Calculated properties

Calculations on trigonal Ru5CuAl6 (P-3m1) with r²SCAN yield a net magnetic moment of 0.0 μB/atom. Calculations on tetragonal Mg4TeSe2S (P-4m2) with r²SCAN+rVV10 yield a computed least direct gap of 2.73 eV. Calculations on hexagonal Zr3Ti2Si3 (P6_3/mcm) with r²SCAN yield a net magnetic moment of 0.0 μB/atom. With r²SCAN, harmonic, we obtain for CaCuIn5 (P4/mmm) a lowest optical phonon at Γ (negative if imaginary) by r2SCAN of 57 cm⁻¹, a highest phonon at Γ without the LO shift by r2SCAN of 193 cm⁻¹, a lowest phonon among the waves that double the cell (negative if imaginary) by r2SCAN of 29 cm⁻¹, a most imaginary phonon (negative, or 0 if there is none) by r2SCAN of 0 cm⁻¹, a top of the phonon spectrum by r2SCAN of 195 cm⁻¹ and a mean phonon frequency by r2SCAN of 103 cm⁻¹.